Calculated properties

crystal, symmetry, theory, result
Ca4ScSn3, "I4/mcm, tetragonal", DFT-r2SCAN, Im ε_inter at ħω = 3 eV 12; Im ε_inter at ħω = 5 eV 7.1
Y2PtGe6, "Amm2, orthorhombic", DFT-r2SCAN, Im ε_inter at ħω = 3 eV 16; Im ε_inter at ħω = 5 eV 8.3
Ac2Pd2Au, "Cmmm, orthorhombic", DFT-r2SCAN, Im ε_inter at ħω = 3 eV 11; Im ε_inter at ħω = 5 eV 6.5
CoRu3, "P-6m2, hexagonal", DFT-r2SCAN, Im ε_inter at ħω = 0.5 eV 66; Im ε_inter at ħω = 0.75 eV 67; Im ε_inter at ħω = 1 eV 51; Im ε_inter at ħω = 1.25 eV 52; Im ε_inter at ħω = 1.5 eV 56; Im ε_inter at ħω = 2 eV 56
Y5BSe4, I4/m, DFT-r2SCAN, Im ε_inter at ħω = 3 eV 5.1; Im ε_inter at ħω = 5 eV 7.2
Sr3Au4Zn7, "C2/m, monoclinic", DFT-r2SCAN, Im ε_inter at ħω = 3 eV 6.7; Im ε_inter at ħω = 5 eV 4.2
Y2CuGa3, P3m1, DFT-r2SCAN, Im ε_inter at ħω = 0.5 eV 7.6; Im ε_inter at ħω = 0.75 eV 16; Im ε_inter at ħω = 1 eV 38; Im ε_inter at ħω = 1.25 eV 35; Im ε_inter at ħω = 1.5 eV 28; Im ε_inter at ħω = 2 eV 28
MgRuAl, "I4mm, tetragonal", DFT-r2SCAN, Im ε_inter at ħω = 0.5 eV 1.4; Im ε_inter at ħω = 0.75 eV 11; Im ε_inter at ħω = 1 eV 15; Im ε_inter at ħω = 1.25 eV 14; Im ε_inter at ħω = 1.5 eV 18; Im ε_inter at ħω = 2 eV 12
La3Ir7Ga2, R-3m, DFT-r2SCAN, Im ε_inter at ħω = 0.5 eV 77; Im ε_inter at ħω = 0.75 eV 64; Im ε_inter at ħω = 1 eV 53; Im ε_inter at ħω = 1.25 eV 44; Im ε_inter at ħω = 1.5 eV 49; Im ε_inter at ħω = 2 eV 28
Sr2Pd3Zn5, Ibam, DFT-r2SCAN, Im ε_inter at ħω = 3 eV 6.0; Im ε_inter at ħω = 5 eV 3.4
antiperovskite Dy3AlC, -, DFT-r2SCAN, Im ε_inter at ħω = 3 eV 15; Im ε_inter at ħω = 5 eV 6.2
BaLa2Ga6, "P6/mmm, hexagonal", DFT-r2SCAN, Im ε_inter at ħω = 3 eV 13; Im ε_inter at ħω = 5 eV 8.0
Mg2AgAu4Sn, R-3m, DFT-r2SCAN, Im ε_inter at ħω = 0.5 eV 69; Im ε_inter at ħω = 0.75 eV 52; Im ε_inter at ħω = 1 eV 38; Im ε_inter at ħω = 1.25 eV 37; Im ε_inter at ħω = 1.5 eV 32; Im ε_inter at ħω = 2 eV 23
Mg2Ga13, "R-3m, rhombohedral", DFT-r2SCAN, Im ε_inter at ħω = 3 eV 18; Im ε_inter at ħω = 5 eV 3.2
Ni9SnSi2, P4/mmm, DFT-r2SCAN, Im ε_inter at ħω = 3 eV 8.5; Im ε_inter at ħω = 5 eV 8.4
BaGa2, Imma, DFT-r2SCAN, Im ε_inter at ħω = 3 eV 20; Im ε_inter at ħω = 5 eV 4.3
Ag8P, "I4/mmm, tetragonal", DFT-r2SCAN, Im ε_inter at ħω = 3 eV 6.1; Im ε_inter at ħω = 5 eV 4.2
YInGaSn, Pmmm, DFT-r2SCAN, Im ε_inter at ħω = 3 eV 14; Im ε_inter at ħω = 5 eV 6.5
La2Ge2Te, "R-3m, rhombohedral", r²SCAN+rVV10, Im ε_inter at ħω = 0.5 eV 41; Im ε_inter at ħω = 0.75 eV 34; Im ε_inter at ħω = 1 eV 21; Im ε_inter at ħω = 1.25 eV 17; Im ε_inter at ħω = 1.5 eV 19; Im ε_inter at ħω = 2 eV 12
La2RuZn2, "C2/m, monoclinic", DFT-r2SCAN, Im ε_inter at ħω = 3 eV 13; Im ε_inter at ħω = 5 eV 5.3
WMnCo, "Imma, orthorhombic", DFT-r2SCAN, Im ε_inter at ħω = 0.5 eV 62; Im ε_inter at ħω = 0.75 eV 58; Im ε_inter at ħω = 1 eV 52; Im ε_inter at ħω = 1.25 eV 48; Im ε_inter at ħω = 1.5 eV 43; Im ε_inter at ħω = 2 eV 30
MoRh5Pt6, "Immm, orthorhombic", DFT-r2SCAN, Im ε_inter at ħω = 3 eV 16; Im ε_inter at ħω = 5 eV 5.1
LaMgAg2Al2, "P-3m1, trigonal", DFT-r2SCAN, Im ε_inter at ħω = 3 eV 12; Im ε_inter at ħω = 5 eV 5.6
CaSc4Cu5, "P4/mmm, tetragonal", DFT-r2SCAN, Im ε_inter at ħω = 3 eV 7.2; Im ε_inter at ħω = 5 eV 7.3
Zr4AlGeC2, P-6m2, DFT-r2SCAN, Im ε_inter at ħω = 3 eV 13; Im ε_inter at ħω = 5 eV 9.3
ordered ZrIn0.75Al0.25, "P4/mmm, tetragonal", DFT-r2SCAN, Im ε_inter at ħω = 3 eV 16; Im ε_inter at ħω = 5 eV 12
hcp Y, P63/mmc, DFT-r2SCAN, Im ε_inter at ħω = 3 eV 11; Im ε_inter at ħω = 5 eV 4.1
YbGa2Ge3, "Cmc2_1, orthorhombic", DFT-r2SCAN, Im ε_inter at ħω = 3 eV 28; Im ε_inter at ħω = 5 eV 8.9
AcRuIrGe2, "I-4m2, tetragonal", DFT-r2SCAN, Im ε_inter at ħω = 0.5 eV 17; Im ε_inter at ħω = 0.75 eV 16; Im ε_inter at ħω = 1 eV 23; Im ε_inter at ħω = 1.25 eV 20; Im ε_inter at ħω = 1.5 eV 14; Im ε_inter at ħω = 2 eV 15
Sr2IrGa3, "P6_3/mmc, hexagonal", DFT-r2SCAN, Im ε_inter at ħω = 3 eV 11; Im ε_inter at ħω = 5 eV 6.6
Zr8C4N3, "C2/m, monoclinic", DFT-r2SCAN, Im ε_inter at ħω = 0.5 eV 38; Im ε_inter at ħω = 0.75 eV 33; Im ε_inter at ħω = 1 eV 30; Im ε_inter at ħω = 1.25 eV 22; Im ε_inter at ħω = 1.5 eV 16; Im ε_inter at ħω = 2 eV 15
WPd2Au, P4/mmm, DFT-r2SCAN, Im ε_inter at ħω = 0.5 eV 65; Im ε_inter at ħω = 0.75 eV 46; Im ε_inter at ħω = 1 eV 35; Im ε_inter at ħω = 1.25 eV 28; Im ε_inter at ħω = 1.5 eV 26; Im ε_inter at ħω = 2 eV 19